1. Cu2MgO4 (I41/amd): r2SCAN + spin-orbit coupling spin splitting ΔEVB 0.00 meV, valence-band spin-splitting strength αv 0.00 eV Å, spin-orbit-induced spin splitting in the conduction band 0.00 meV, spin-splitting parameter α of the conduction band 0.00 eV Å
2. K₃AuI₂ (Immm): r2SCAN + spin-orbit coupling spin splitting ΔEVB 0.00 meV, valence-band spin-splitting strength αv 0.00 eV Å, spin-orbit-induced spin splitting in the conduction band 0.00 meV, spin-splitting parameter α of the conduction band 0.00 eV Å